DFT results

Formula & Space group & Theory & Mean distance from the Ru site to its 10 nearest neighbours [Å] \\
\hline
monoclinic Ru$_{3}$PtSiGe$_{3}$ & No. 6 & DFT (PBE) & 2.720 \\
monoclinic NiRuGeSi & No. 6 & DFT (PBE) & 2.651 \\
monoclinic iridium ruthenium silicide (IrRu$_{3}$Si$_{4}$) & No. 6 & DFT (PBE) & 2.660 \\
Ru3NiGeSi3 & Pm & r2SCAN meta-GGA & 2.635 \\
monoclinic cobalt ruthenium silicide (CoRu$_{3}$Si$_{4}$) & No. 6 & DFT (PBE) & 2.633 \\
monoclinic Ru$_{3}$PdGeSi$_{3}$ & No. 6 & DFT (PBEsol) & 2.656 \\
Pt₂Ru₂GeSi₃ & Pm & DFT (PBEsol) & 2.656 \\